Calculated properties

With RPA, on RPBE's structures, we obtain for the Tm₂AlSi₂ (121) surface in Immm a CO adsorption energy E_ads calculated within the random-phase approximation (RPA) of -0.73 eV.